DFT results

| Crystal | Symmetry | System | expt. | Method | Remark | Result |
|---|---|---|---|---|---|---|
| Zn₄S₃Se | P3m1 | - | - | HSE06@PBE | - | theoretical energy band gap 2.75 eV |
| Ag₂CeSi₂ | I4/mmm | - | ordered moment = 0.93 μB (for Ce) | RPBE | - | largest on-site spin moment 0.561 Bohr magnetons |
| CrMoN2 | P-3m1 | -0.5% biaxial strain in the (10-10) plane | - | LDA | doubtful | N(E) within ~0.2 eV of EF 0.673 states/eV per atom; avg. Fermi velocity vF 4.359 10⁵ m/s |
| magnesite (MgCO3) | R-3c | - | - | HSE06@PBE | - | theoretical energy band gap 7.17 eV |